Within DFT-r2SCAN, ZnCd<sub>3</sub>O<sub>4</sub> (Cmmm, no. 65) is found to have a density of 7.90 g/cm³, an energy above competing phases of 70 meV/atom and a cohesive energy of 3.27 eV/atom.